* ordered Ge0.5Si2.5N4 (space group I-4), v_N^{0} (next to 3 Si), periodic cell with 28 atoms: DFT (r2SCAN) average outward relaxation of the first-neighbor shell around the defect -0.041 Å, largest displacement magnitude among host-lattice atoms 0.165 Å
* K2NiF4-type Sr2VO4, (001) slab, film thickness 12.6 Å: hybrid DFT (HSE06) (remark: doubtful: this k-mesh is coarse for a metal) E_vac − E_F 2.23 eV